Relaxed structures from a DFT study of these cases:
- N on O's site with added H near the interface of amorphous Al2O3 on amorphous InGa3Zn2O8
- N on O's site near the interface of amorphous Al2O3 on amorphous InGa3Zn2O8

They can include metastable forms and reference structures, such as a clean host or a free molecule. Learned potentials proposed many of the starting structures, and made any amorphous part.

A periodic cell (Al52Ga30HIn10NO157Zn20, charge +1, net moment 1 μB), relaxed in r2SCAN:
271
Lattice="11 0 0 0 11 0 0 0 25.3497" pbc="T T T"
Ga 8.36 3.905 0.234
O 7.863 9.381 0.222
O 0.278 9.903 0.286
In 2.51 3.9 0.441
Zn 7.557 0.332 0.721
Zn 3.603 0.672 0.685
O 5.598 7.193 0.715
Ga 9.58 9.091 0.928
Ga 5.538 5.234 0.963
Ga 3.436 7.338 1
O 5.787 3.195 1.211
O 3.68 5.465 1.164
O 8.942 5.463 1.161
O 1.512 7.722 1.196
In 10.978 6.189 1.253
O 8.975 2.823 1.617
O 2.987 2.284 1.677
Zn 10.918 2.865 1.697
O 3.285 10.098 1.727
O 0.358 0.985 1.767
Zn 1.435 9.694 1.904
O 8.972 10.554 2.138
O 6.26 0.352 2.187
O 0.783 4.457 2.323
O 9.854 7.796 2.325
Ga 6.027 2.097 2.623
O 6 5.509 2.801
Zn 8.29 6.409 2.763
O 3.92 7.813 2.78
O 7.244 7.998 3.102
Ga 10.28 0.375 3.155
Zn 8.675 3.695 3.267
Ga 5.609 7.284 3.338
Ga 3.839 9.857 3.449
Ga 2.808 2.002 3.455
In 7.271 10.011 3.471
O 0.362 9.823 3.596
O 4.631 2.542 3.864
O 7.27 2.468 3.939
Zn 4.752 4.578 3.892
O 0.923 6.707 3.872
Ga 10.689 8.067 3.963
O 2.853 0.337 4.136
Ga 1.25 4.803 4.077
O 10.002 1.849 4.28
O 8.715 5.25 4.31
Zn 2.771 7.128 4.304
O 5.402 9.756 4.401
O 1.741 2.938 4.581
O 3.09 5.207 4.679
O 8.636 10.682 4.934
O 2.924 8.901 5.033
Zn 1.579 10.337 5.118
Ga 8.3 1.53 5.198
O 5.146 7.211 5.166
Ga 5.467 2.459 5.561
O 5.885 4.266 5.618
O 10.029 8.001 5.649
Zn 10.702 2.89 5.849
O 0.507 4.686 5.827
Ga 4.587 8.835 5.968
O 6.636 1.154 6.096
In 7.798 4.987 6.205
Zn 4.782 5.846 6.407
O 8.746 2.864 6.5
In 2.432 3.855 6.523
Zn 10.727 6.313 6.581
O 4.036 2.429 6.746
In 9.113 9.581 6.695
O 0.521 10.292 6.678
O 4.509 10.432 6.986
O 7.078 9.169 7.212
Ga 6.286 10.812 7.337
O 0.95 2.436 7.433
O 9.171 5.74 7.496
O 1.313 7.034 7.473
Zn 1.532 0.57 7.715
O 6.299 5.997 7.652
Ga 0.825 8.728 7.742
O 3.628 5.076 7.756
O 4.191 8.028 7.78
O 8.849 0.258 8.087
Ga 4.433 1.912 8.459
In 8.025 2.214 8.472
O 10.098 8.846 8.488
O 6.115 1.145 8.683
Zn 2.86 6.692 8.696
Ga 3.841 9.766 8.665
In 6.167 7.814 8.755
O 2.001 9.542 8.848
O 3.134 0.73 8.892
Ga 5.426 4.823 8.937
O 7.106 3.983 9.094
Ga 0.356 2.723 9.189
Zn 8.752 5.114 9.245
O 9.641 3.219 9.543
O 5.451 9.66 9.639
O 0.219 0.884 9.74
O 4.495 3.285 9.678
O 1.583 3.95 9.824
Ga 9.58 10.918 9.784
Ga 9.482 7.9 9.93
O 4.837 6.294 9.962
O 7.75 7.342 9.999
Zn 1.857 0.019 10.318
O 9.989 6.212 10.442
Zn 6.333 0.168 10.495
O 8.199 0.989 10.581
O 2.054 6.922 10.607
Ga 3.058 3.357 10.812
O 9.791 9.471 11.001
In 0.716 5.39 11.194
O 2.947 9.782 11.263
O 2.463 1.74 11.496
In 9.183 2.574 11.662
Zn 7.868 6.284 11.724
Ga 4.439 6.367 11.757
Ga 2.169 8.277 11.874
O 5.334 0.919 11.999
O 3.492 4.691 12.041
O 10.991 3.543 12.085
O 8.125 4.391 12.149
Zn 3.645 0.148 12.412
O 6.092 6.844 12.437
O 10.319 1.045 12.815
Ga 1.09 1.541 12.768
Ga 9.853 9.124 12.855
O 3.506 7.5 12.952
O 8.521 7.828 12.973
O 0.63 8.356 13.006
Ga 6.245 1.837 13.222
O 0.653 5.666 13.309
O 2.005 0.052 13.49
Ga 6.764 8.215 13.52
O 8.042 2.032 13.648
N 5.959 3.631 13.71
Zn 4.094 4.141 13.757
O 6.599 10.026 13.763
Al 0.187 4.066 13.854
Al 7.885 4.086 13.871
O 1.418 2.788 14.027
Al 0.71 7.092 14.282
O 9.712 10.031 14.463
Ga 9.495 0.944 14.582
O 9.56 3.972 14.589
O 7.555 5.629 14.792
Al 3.77 7.527 14.783
O 4.212 5.732 15.014
H 4.483 0.902 15.058
O 5.381 1.296 15.141
O 5.795 7.63 15.084
O 3.441 9.326 15.107
Al 2.059 10.479 15.13
O 2.116 6.868 15.27
Al 6.593 10.758 15.316
O 10.365 7.317 15.366
O 3.295 3.482 15.546
Al 5.912 5.822 15.578
Al 1.541 2.519 15.809
O 0.841 4.314 15.836
Al 8.801 6.539 15.757
O 8.084 0.426 15.926
O 10.62 1.901 15.888
Al 2.529 5.19 15.854
O 2.464 0.98 15.994
Al 9.997 9.026 15.984
O 0.733 9.703 16.039
O 8.292 8.26 16.104
Al 4.762 2.848 16.28
Al 9.9 3.582 16.382
O 5.901 4.154 16.443
O 5.791 9.81 16.522
Al 6.625 8.208 16.768
Al 4.127 9.353 16.769
O 9.084 5.202 16.922
O 8.178 2.897 16.959
O 4.15 7.649 17.052
O 6.77 6.376 17.162
Al 7.419 4.464 17.357
Al 8.047 1.242 17.509
O 2.66 5.316 17.601
O 2.975 10.223 17.647
O 4.409 1.999 17.712
O 1.659 2.579 17.746
Al 1.227 9.645 17.774
Al 2.786 1.041 17.944
O 10.288 9.147 18.087
O 10.443 3.491 18.191
Al 2.96 6.983 18.166
O 1.502 7.976 18.224
O 6.621 0.626 18.343
Al 1.302 4.348 18.37
O 9.467 0.84 18.481
Al 0.029 1.821 18.528
O 6.935 8.539 18.487
O 1.011 0.243 18.568
O 0.236 5.748 18.593
Al 9.578 5.08 18.961
Al 7.356 6.842 18.957
Al 10.863 7.453 18.958
O 7.623 4.804 19.081
O 9.105 6.89 19.072
Al 5.246 1.563 19.255
Al 9.56 10.27 19.345
Al 6.471 10.06 19.425
O 4.802 9.364 19.636
O 3.501 0.945 19.683
O 3.555 6.8 19.792
O 6.084 2.916 20.148
O 1.991 4.251 20.08
O 6.054 6.442 20.096
O 0.583 1.92 20.238
O 8.073 10.11 20.228
Al 1.091 0.173 20.48
Al 6.239 4.704 20.548
O 5.815 0.464 20.643
Al 5.001 7.841 20.635
O 2.193 9.754 20.582
O 9.89 4.718 20.678
O 0.289 7.513 20.678
Al 3.872 10.468 20.693
Al 3.041 5.502 20.846
O 10.549 10.34 20.767
Al 1.4 3.041 21.264
O 4.468 4.598 21.394
Al 6.682 1.814 21.513
Al 1.823 8.168 21.543
Al 0.139 5.846 21.552
O 6.359 8.625 21.56
O 1.897 6.264 21.943
O 3.69 8.229 21.883
Al 7.716 9.598 21.896
O 8.359 2.359 21.981
O 7.286 4.891 22.039
Al 8.973 4.227 22.155
O 1.107 0.427 22.271
O 2.779 2.46 22.265
O 0.5 3.992 22.407
O 4.008 10.942 22.491
Al 10.725 10.196 22.597
Al 4.223 3.4 22.68
O 9.198 9.071 22.72
O 9.863 6.046 22.771
O 7.203 0.127 22.851
O 5.716 2.467 22.857
O 0.915 8.848 23.041
Al 2.576 0.835 23.058
O 5.084 6.402 23.399
Al 8.551 1.389 23.482
Al 6.657 5.776 23.452
Al 4.289 7.919 23.488
Al 5.47 10.818 23.533
Al 9.325 7.486 23.556
O 10.044 0.49 23.882
O 9.327 3.768 23.952
O 7.654 7.126 24.043
Al 0.093 3.974 24.087
O 5.469 9.15 24.131
O 4.106 3.497 24.438
O 2.96 8.021 24.64
O 2.158 0.554 24.708
Al 5.761 2.606 24.781
O 6.692 4.59 24.832
Al 1.131 8.397 24.789
O 5.178 0.873 24.912
O 7.588 1.929 24.879
O 0.971 5.179 25.006
O 10.343 7.71 24.993
O 0.568 2.603 25.096
Al 6.651 8.206 25.073
Al 0.452 0.757 25.246

A periodic cell (Al52Ga30HIn10NO157Zn20), relaxed in r2SCAN:
271
Lattice="11 0 0 0 11 0 0 0 25.3497" pbc="T T T"
Ga 8.361 3.904 0.238
O 7.867 9.367 0.235
O 0.282 9.902 0.293
In 2.514 3.898 0.432
Zn 7.568 0.322 0.71
Zn 3.604 0.671 0.68
O 5.619 7.195 0.765
Ga 9.585 9.081 0.939
Ga 5.539 5.228 0.96
Ga 3.431 7.338 1.007
O 5.786 3.178 1.21
O 3.682 5.467 1.158
O 8.944 5.463 1.163
In 10.976 6.185 1.243
O 1.509 7.721 1.2
O 8.966 2.816 1.622
O 2.985 2.285 1.674
Zn 10.914 2.869 1.698
O 3.288 10.104 1.735
O 0.355 0.987 1.772
Zn 1.439 9.697 1.911
O 8.985 10.547 2.143
O 6.269 0.333 2.168
O 0.776 4.466 2.325
O 9.867 7.787 2.34
Ga 6.03 2.073 2.617
O 6.005 5.49 2.8
Zn 8.302 6.385 2.781
O 3.923 7.821 2.783
O 7.263 7.982 3.131
Ga 10.287 0.372 3.168
Zn 8.674 3.641 3.3
Ga 5.618 7.272 3.309
Ga 2.811 1.999 3.453
Ga 3.847 9.857 3.457
In 7.286 10.003 3.467
O 0.376 9.824 3.613
O 4.641 2.515 3.863
Zn 4.775 4.548 3.901
O 0.966 6.723 3.891
O 7.262 2.406 3.961
Ga 10.714 8.063 3.973
O 2.847 0.334 4.135
Ga 1.269 4.816 4.072
O 9.994 1.848 4.29
O 8.712 5.214 4.315
Zn 2.816 7.135 4.343
O 5.419 9.788 4.4
O 1.743 2.944 4.568
O 3.112 5.199 4.665
O 8.657 10.659 4.936
O 5.151 7.225 5.148
O 2.967 8.914 5.059
Zn 1.602 10.325 5.144
Ga 8.307 1.497 5.242
Ga 5.495 2.417 5.56
O 5.9 4.234 5.618
O 10.055 7.986 5.661
O 0.528 4.699 5.822
Zn 10.696 2.915 5.854
Ga 4.654 8.868 5.98
O 6.664 1.138 6.169
In 7.804 4.977 6.224
Zn 4.802 5.845 6.38
O 8.761 2.856 6.514
In 2.442 3.842 6.514
Zn 10.763 6.311 6.619
O 4.037 2.408 6.718
In 9.103 9.535 6.693
O 0.564 10.279 6.716
O 4.578 10.449 7.024
O 7.072 9.117 7.205
O 0.947 2.448 7.424
O 9.191 5.733 7.49
O 1.321 7.05 7.538
Ga 6.362 10.797 7.469
O 6.307 5.994 7.626
O 3.635 5.079 7.714
Zn 1.504 0.591 7.752
O 4.225 8.048 7.788
Ga 0.851 8.749 7.815
O 8.751 0.216 8.058
Ga 4.428 1.893 8.431
In 8.018 2.216 8.494
O 10.106 8.92 8.54
O 6.108 1.178 8.747
Zn 2.914 6.701 8.691
Ga 3.876 9.779 8.686
In 6.173 7.8 8.773
O 3.125 0.718 8.882
Ga 5.439 4.806 8.912
O 2.05 9.477 8.956
O 7.13 4.006 9.099
Ga 0.362 2.718 9.194
Zn 8.83 5.12 9.266
O 9.65 3.21 9.529
O 4.475 3.283 9.634
O 5.516 9.721 9.646
O 0.218 0.832 9.669
O 1.588 3.951 9.796
Ga 9.559 10.868 9.75
O 4.833 6.268 9.915
O 7.809 7.237 9.932
Ga 9.527 7.87 9.95
O 10.216 6.234 10.281
Zn 1.891 0.012 10.361
O 8.219 0.989 10.539
Zn 6.273 0.308 10.645
Ga 3.049 3.311 10.78
O 2.275 6.918 10.756
O 9.705 9.432 11.035
In 0.807 5.385 11.253
O 3.002 9.824 11.368
O 2.411 1.722 11.469
In 9.179 2.576 11.639
Zn 7.571 6.225 11.6
Ga 4.178 6.409 11.671
O 3.372 4.66 12.013
Ga 2.158 8.364 12.016
O 5.287 1.202 12.092
O 0.026 3.523 12.078
O 8.295 4.522 12.067
O 5.903 6.955 12.282
Zn 3.684 0.237 12.529
O 10.277 1.067 12.81
Ga 1.052 1.554 12.768
Ga 9.752 9.042 12.876
O 8.357 7.76 12.99
O 0.55 8.312 13.045
O 3.428 7.497 13.06
Ga 6.098 2.179 13.43
O 0.607 5.663 13.358
Ga 6.543 8.281 13.422
O 1.954 0.062 13.487
O 7.987 2.154 13.496
Zn 4.031 4.116 13.716
Al 7.947 4.091 13.746
O 6.464 10.058 13.666
N 6.023 4.041 13.832
Al 0.171 4.046 13.871
H 8.089 6.566 13.93
O 1.405 2.777 14.039
Al 0.642 7.068 14.376
O 9.684 10.031 14.412
Ga 9.441 0.966 14.549
O 9.549 3.904 14.584
O 7.824 5.853 14.634
Al 3.704 7.491 14.879
O 4.092 5.703 14.994
O 5.788 7.484 15.002
O 5.517 1.432 15.092
Al 5.877 5.514 15.123
O 3.354 9.307 15.106
Al 2.012 10.496 15.127
Al 6.457 10.888 15.206
O 2.04 6.851 15.369
O 3.3 3.433 15.543
O 10.296 7.33 15.464
O 8.046 0.43 15.828
Al 1.551 2.512 15.819
O 10.581 1.869 15.895
O 0.834 4.284 15.858
Al 2.526 5.142 15.866
O 2.361 0.949 16.05
Al 9.953 9.078 15.957
O 0.684 9.719 16.046
Al 8.73 6.639 16.096
O 8.264 8.398 16.137
Al 4.841 2.762 16.169
Al 9.87 3.53 16.383
O 5.756 9.803 16.395
O 5.861 4.224 16.5
Al 6.55 8.185 16.671
Al 4.1 9.401 16.72
O 9.103 5.121 16.939
O 8.137 2.877 16.971
O 4.16 7.676 16.998
O 7.028 6.406 17.083
Al 8.033 1.201 17.438
Al 7.379 4.452 17.373
O 2.663 5.304 17.613
O 4.42 1.989 17.665
O 2.976 10.214 17.683
O 1.651 2.576 17.769
Al 1.214 9.644 17.774
Al 2.795 1.05 17.916
Al 2.975 6.982 18.127
O 10.307 9.139 18.134
O 10.427 3.461 18.207
O 1.516 7.971 18.216
O 6.612 0.596 18.299
Al 1.304 4.332 18.365
O 6.842 8.534 18.422
O 9.437 0.808 18.458
Al 0.017 1.799 18.526
O 0.994 0.229 18.593
O 0.239 5.732 18.611
Al 9.574 5.053 18.936
Al 7.357 6.873 18.902
Al 10.878 7.452 18.938
O 9.112 6.891 18.988
O 7.614 4.804 19.092
Al 5.247 1.577 19.208
Al 9.545 10.255 19.349
Al 6.46 10.067 19.355
O 3.51 0.965 19.67
O 4.814 9.374 19.683
O 3.562 6.806 19.766
O 6.068 2.937 20.125
O 1.994 4.239 20.081
O 6.064 6.461 20.06
O 0.561 1.914 20.249
O 8.041 10.023 20.204
Al 1.067 0.169 20.486
Al 6.255 4.726 20.516
O 5.839 0.488 20.617
Al 5 7.839 20.638
O 2.19 9.762 20.602
O 9.866 4.737 20.672
O 0.271 7.529 20.67
Al 3.865 10.498 20.678
Al 3.037 5.507 20.817
O 10.511 10.361 20.79
Al 1.393 3.037 21.258
O 4.47 4.627 21.398
Al 6.666 1.847 21.479
Al 0.121 5.857 21.524
Al 1.817 8.165 21.538
O 6.335 8.556 21.652
O 1.878 6.255 21.914
O 3.675 8.186 21.891
Al 7.692 9.559 21.889
O 8.347 2.354 21.983
O 7.28 4.897 22.035
Al 8.971 4.23 22.154
O 1.1 0.42 22.283
O 2.776 2.462 22.267
O 0.474 3.975 22.398
O 4.011 10.939 22.483
Al 10.712 10.19 22.602
Al 4.221 3.413 22.669
O 9.185 9.06 22.723
O 5.714 2.476 22.846
O 9.868 6.053 22.769
O 7.199 0.091 22.857
O 0.905 8.84 23.044
Al 2.576 0.833 23.054
Al 8.524 1.351 23.464
Al 6.655 5.771 23.455
O 5.078 6.388 23.479
Al 4.292 7.913 23.492
Al 5.469 10.802 23.53
Al 9.321 7.482 23.561
O 10.03 0.478 23.888
O 9.319 3.793 23.957
Al 0.086 3.973 24.08
O 7.656 7.111 24.064
O 5.453 9.147 24.167
O 4.107 3.497 24.432
O 2.959 8.023 24.647
O 2.156 0.559 24.708
Al 5.762 2.602 24.771
O 6.692 4.578 24.837
Al 1.132 8.397 24.79
O 5.17 0.873 24.897
O 7.587 1.915 24.87
O 0.974 5.173 24.999
O 10.342 7.709 25
O 0.553 2.602 25.097
Al 6.649 8.196 25.085
Al 0.447 0.757 25.245

A periodic cell (Al52Ga30HIn10NO157Zn20), relaxed in r2SCAN:
271
Lattice="11 0 0 0 11 0 0 0 25.3497" pbc="T T T"
Ga 8.385 3.903 0.222
O 7.882 9.382 0.218
O 0.295 9.912 0.28
In 2.535 3.901 0.424
Zn 7.579 0.339 0.708
Zn 3.62 0.674 0.669
O 5.647 7.198 0.761
Ga 9.596 9.091 0.922
Ga 5.559 5.239 0.959
Ga 3.434 7.34 1.01
O 5.8 3.189 1.206
O 3.699 5.472 1.15
O 8.953 5.462 1.158
In 10.982 6.192 1.235
O 1.517 7.73 1.193
O 8.979 2.817 1.615
O 2.995 2.287 1.669
Zn 10.928 2.876 1.684
O 3.289 10.117 1.738
O 0.364 0.993 1.76
Zn 1.44 9.704 1.907
O 8.982 10.552 2.138
O 6.273 0.347 2.164
O 0.779 4.473 2.319
O 9.861 7.791 2.317
Ga 6.02 2.085 2.619
O 5.997 5.496 2.81
Zn 8.299 6.385 2.775
O 3.921 7.82 2.784
Ga 10.288 0.382 3.149
O 7.26 7.981 3.143
Zn 8.674 3.638 3.293
Ga 5.613 7.278 3.326
Ga 2.798 2.002 3.449
Ga 3.831 9.867 3.466
In 7.273 10.005 3.459
O 0.362 9.825 3.601
O 4.627 2.525 3.865
Zn 4.753 4.562 3.902
O 0.945 6.728 3.878
O 7.248 2.422 3.966
Ga 10.689 8.067 3.959
O 2.82 0.34 4.14
Ga 1.25 4.822 4.071
O 9.973 1.841 4.282
O 8.699 5.21 4.314
Zn 2.792 7.142 4.34
O 5.406 9.788 4.4
O 1.728 2.95 4.56
O 3.091 5.208 4.676
O 8.614 10.661 4.948
O 2.946 8.921 5.052
Zn 1.571 10.325 5.149
Ga 8.281 1.497 5.242
O 5.133 7.23 5.161
Ga 5.471 2.434 5.566
O 5.875 4.252 5.629
O 9.977 7.963 5.62
Zn 10.679 2.901 5.834
O 0.492 4.693 5.814
Ga 4.628 8.869 5.987
O 6.635 1.153 6.181
In 7.779 4.974 6.22
Zn 4.771 5.859 6.398
O 8.741 2.85 6.518
In 2.409 3.848 6.518
Zn 10.696 6.305 6.592
O 4.014 2.429 6.723
In 9.052 9.519 6.688
O 0.471 10.259 6.684
O 4.526 10.455 7.014
O 7.015 9.122 7.206
O 0.911 2.43 7.407
O 9.144 5.725 7.515
O 1.291 7.04 7.45
Ga 6.305 10.801 7.465
O 3.6 5.09 7.731
O 6.266 6.015 7.662
Zn 1.438 0.551 7.75
O 4.167 8.052 7.804
Ga 0.775 8.716 7.78
O 8.721 0.203 8.089
Ga 4.391 1.902 8.435
In 7.973 2.214 8.492
O 10.024 8.78 8.473
Zn 2.826 6.7 8.687
Ga 3.809 9.791 8.679
O 6.07 1.179 8.751
In 6.119 7.818 8.799
O 3.083 0.732 8.875
Ga 5.38 4.825 8.925
O 1.961 9.535 8.872
O 7.06 3.994 9.088
Ga 0.287 2.724 9.156
Zn 8.715 5.105 9.279
O 9.586 3.209 9.551
O 4.42 3.293 9.64
O 5.456 9.732 9.63
O 0.169 0.857 9.654
O 1.504 3.959 9.771
Ga 9.513 10.921 9.78
O 4.776 6.288 9.961
Ga 9.406 7.874 9.955
O 7.665 7.319 10.094
Zn 1.823 0.033 10.342
O 9.969 6.2 10.418
Zn 6.249 0.27 10.63
O 8.171 0.998 10.585
O 1.999 6.913 10.589
Ga 2.96 3.31 10.743
O 9.79 9.467 10.97
In 0.677 5.381 11.222
O 2.94 9.809 11.278
O 2.372 1.716 11.449
In 9.128 2.578 11.702
Ga 4.306 6.202 11.732
Zn 7.733 6.252 11.824
Ga 2.138 8.289 11.841
O 3.308 4.589 12.032
O 5.287 1.081 12.121
O 10.991 3.526 12.099
O 8.133 4.368 12.221
Zn 3.643 0.182 12.471
O 5.913 6.162 12.613
O 10.278 1.05 12.826
Ga 1.04 1.576 12.771
O 3.492 7.489 12.841
Ga 9.886 9.141 12.814
O 8.493 7.859 12.912
O 0.616 8.346 13.023
O 0.579 5.699 13.342
O 1.946 0.069 13.455
Ga 6.114 1.945 13.515
O 8.004 2.07 13.656
Zn 3.921 3.914 13.719
O 6.739 10.2 13.841
Al 7.903 3.978 13.947
Al 0.185 4.079 13.877
O 1.447 2.817 14.022
Ga 7.213 8.498 14.061
N 5.857 3.705 14.242
Al 5.87 5.707 14.342
Al 0.628 7.105 14.363
O 9.683 10.022 14.422
Ga 9.45 0.961 14.597
O 9.588 3.918 14.616
Al 3.739 7.526 14.635
O 7.625 5.612 14.76
O 4.127 5.731 14.843
O 5.762 7.568 14.894
O 3.381 9.291 15.047
Al 2.024 10.498 15.086
O 5.501 1.278 15.184
O 2.099 6.908 15.277
Al 6.557 10.898 15.42
O 10.259 7.337 15.457
O 3.297 3.464 15.591
Al 1.572 2.551 15.818
Al 2.58 5.202 15.805
O 10.608 1.91 15.914
O 0.881 4.343 15.85
Al 8.644 6.547 15.919
O 8.083 8.327 15.874
O 8.17 0.397 15.99
O 2.335 0.958 16.011
Al 9.948 9.072 15.975
O 0.708 9.692 15.989
Al 4.918 2.775 16.055
Al 9.891 3.581 16.396
O 5.774 9.765 16.475
Al 4.107 9.404 16.664
Al 6.349 8.049 16.774
O 8.077 2.963 16.896
O 5.681 4.152 17.042
O 9.147 5.182 16.956
O 4.341 7.714 17.11
O 7.048 6.41 17.199
Al 7.4 4.569 17.391
H 4.986 4.726 17.396
Al 8.078 1.31 17.502
O 4.428 1.941 17.574
O 2.768 5.364 17.566
O 2.98 10.215 17.618
Al 1.228 9.669 17.711
O 1.681 2.605 17.758
Al 2.833 1.06 17.857
O 10.261 9.163 18.02
Al 3.041 7.04 18.139
O 10.431 3.477 18.194
O 1.547 8.002 18.175
O 6.647 0.649 18.292
Al 1.39 4.368 18.332
O 6.954 8.567 18.423
O 9.467 0.89 18.514
Al 0.06 1.832 18.519
O 1 0.23 18.556
O 0.305 5.74 18.579
Al 9.63 5.067 18.943
Al 10.934 7.449 18.927
Al 7.454 6.92 18.956
Al 5.25 1.613 19.146
O 7.709 4.808 19.131
O 9.195 6.914 19.08
Al 6.5 10.096 19.323
Al 9.57 10.29 19.317
O 3.522 0.98 19.623
O 4.867 9.381 19.669
O 3.592 6.826 19.776
O 6.104 6.472 20.043
O 6.083 2.954 20.101
O 2.056 4.264 20.057
O 0.623 1.923 20.23
O 8.072 10.089 20.199
Al 1.122 0.17 20.452
Al 6.316 4.737 20.503
O 5.826 0.508 20.588
O 0.363 7.532 20.646
Al 5.051 7.858 20.641
O 2.261 9.78 20.587
O 9.952 4.73 20.674
O 10.572 10.333 20.739
Al 3.936 10.542 20.653
Al 3.083 5.526 20.833
Al 1.444 3.056 21.235
O 4.514 4.643 21.4
Al 6.675 1.858 21.454
Al 0.182 5.868 21.533
Al 1.88 8.186 21.531
O 6.397 8.553 21.639
O 1.932 6.266 21.936
O 3.727 8.192 21.894
Al 7.729 9.583 21.873
O 8.363 2.364 21.96
O 7.322 4.914 22.029
Al 9.007 4.24 22.134
O 2.819 2.46 22.239
O 1.128 0.422 22.255
O 0.551 3.99 22.4
O 4.045 10.951 22.474
Al 10.75 10.196 22.569
Al 4.252 3.42 22.659
O 9.222 9.074 22.698
O 7.217 0.102 22.84
O 5.742 2.484 22.836
O 9.909 6.071 22.752
Al 2.601 0.836 23.033
O 0.943 8.851 23.03
Al 8.544 1.361 23.443
Al 6.687 5.775 23.452
O 5.111 6.394 23.485
Al 9.347 7.496 23.542
Al 4.316 7.913 23.501
Al 5.494 10.81 23.528
O 10.055 0.49 23.858
O 9.352 3.803 23.936
Al 0.12 3.979 24.069
O 7.688 7.118 24.055
O 5.478 9.152 24.159
O 4.126 3.5 24.422
O 2.979 8.028 24.648
O 2.176 0.566 24.689
Al 5.785 2.614 24.764
O 6.715 4.578 24.829
Al 1.15 8.406 24.779
O 5.197 0.881 24.896
O 7.613 1.927 24.856
O 0.994 5.179 25.001
O 10.363 7.719 24.983
O 0.574 2.607 25.089
Al 6.672 8.198 25.075
Al 0.465 0.763 25.226
